Simulation summary

Within optB86b-vdW, a parallel BN bilayer along the Ab Bc → Ab Ca sliding path (under a vertical pressure of 0.5 GPa, sites lettered from the bottom, anions in capitals) (remark: not checked against measurements) is found to have a lattice constant (fixed at the lone layer's) of 2.510 Å, a change in the electrostatic potential step (vacuum above minus below) of -311.0 mV, a switchable 2D polarization (half the magnitude of the change in the vertical dipole per area) of 1.377 pC/m, a 2D elastic constant C11 of one layer of 289.3 N/m and a 2D elastic constant C12 of one layer of 63.8 N/m.
Within optB86b-vdW, a 5-layer stack of WSe2 in AbA BcB CbC AcA CaC stacking (sites lettered from the bottom, anions in capitals) (remark: not checked against measurements) is found to have a lattice constant (fixed at the lone layer's) of 3.297 Å, an interlayer binding energy (per interface) of 25.13 meV/Å², an electrostatic potential step (vacuum above minus below) of -0.1 mV and an out-of-plane 2D polarization (positive upward) of -0.001 pC/m.
1L α-In2Se3 (at +1% biaxial strain, relaxed from a polar start, fourfold metal below and sixfold above) was studied in DFT (PBEsol) (remark: not checked against measurements), where its lattice constant equals 4.064 Å, its thickness between its outer atomic planes equals 6.69 Å, its height of the middle anion above the metals' mean equals 0.436 Å, its out-of-plane 2D polarization (positive upward) equals -10.77 pC/m, its electrostatic potential step (vacuum above minus below) equals -1.216 V and its mean in-plane 2D stress (positive if tensile) equals 0.91 N/m.
a 5-layer stack of WS2 in AbA CaC AbA CaC AcA stacking (sites lettered from the bottom, anions in capitals) was studied in rev-vdW-DF2 (remark: not checked against measurements), where its lattice constant (fixed at the lone layer's) equals 3.170 Å, its interlayer binding energy (per interface) equals 22.62 meV/Å², its electrostatic potential step (vacuum above minus below) equals 61.1 mV and its out-of-plane 2D polarization (positive upward) equals 0.541 pC/m.
AbA/CaC/AcA/CbC/BcB-stacked 5-layer MoS2 (sites lettered from the bottom, anions in capitals) was studied in optB86b-vdW (remark: not checked against measurements), where its lattice constant (fixed at the lone layer's) equals 3.161 Å, its interlayer binding energy (per interface) equals 25.28 meV/Å², its electrostatic potential step (vacuum above minus below) equals -0.1 mV and its out-of-plane 2D polarization (positive upward) equals -0.001 pC/m.